At the LAK level, Cd₅Te₆Zn (space group P31m, no. 157) (remark: doubtful: it includes the strain energy of another functional's geometry) shows a mixing enthalpy with respect to P63mc ZnTe and P63mc CdTe of 4.069 meV per atom.